DFT results

| Compound | Space group | Functional | Magnetic moment [μB/atom] |
|---|---|---|---|
| ReSi | #187 | r2SCAN | 0.00 |
| KY2AgO4 | #164 | r2SCAN | 0.00 |
| K3AgWMo3O12 | #166 | r2SCAN | 0.00 |
| WRe6Ru | P-6m2 | r2SCAN | 0.00 |